Calculated properties

Hf$_{0.5}$Zr$_{0.5}$O$_{2}$:Ca (Pca2₁, 3.12% cation-site substitution, 1.56% of O sites vacant for charge balance), (111) film at +1% biaxial strain, one quasi-random Zr16Hf15CaO63 cell, uniform polarization reversal through the tetragonal structure | DFT (LDA) (remark: the same calculation in r2SCAN+rVV10 missed its lab check; real films switch at far lower fields) | intrinsic coercive field from the path's steepest slope (forward): 9.3 MV/cm | intrinsic coercive field from the path's steepest slope (backward): 7.2 MV/cm
HfO$_{2}$:Sr (Pca2₁, 3.12% cation-site substitution, 1.56% of O sites vacant for charge balance), (111) film at +2% biaxial strain, one quasi-random Hf31SrO63 cell, uniform polarization reversal through the tetragonal structure | DFT-PBEsol (remark: the same calculation in r2SCAN+rVV10 missed its lab check; the tetragonal structure is no minimum here, so the path may pass by others; real films switch at far lower fields) | intrinsic coercive field from the path's steepest slope (forward): 12.3 MV/cm | intrinsic coercive field from the path's steepest slope (backward): 8.1 MV/cm
Si-doped polar orthorhombic ZrO$_{2}$ (Pca2₁) with Si on 6.25% of cation sites, (001) film at -3% biaxial strain, one quasi-random Zr30Si2O64 cell, uniform polarization reversal with oxygen crossing the cation planes, through Pbcm | DFT-r2SCAN (remark: the same calculation in r2SCAN+rVV10 missed its lab check; real films switch at far lower fields) | intrinsic coercive field from the path's steepest slope (forward): 24.1 MV/cm | intrinsic coercive field from the path's steepest slope (backward): 24.0 MV/cm
wurtzite-type AlN with magnesium substituted on 16.7% and silicon on 16.7% of the cation sites, stress-free, one quasi-random Al32Mg8Si8N48 cell, uniform polarization reversal through the layered hexagonal structure | DFT (LDA) (remark: the same calculation in r2SCAN+rVV10 missed its lab check; real films switch at far lower fields) | intrinsic coercive field from the path's steepest slope (forward): 29.3 MV/cm | intrinsic coercive field from the path's steepest slope (backward): 29.2 MV/cm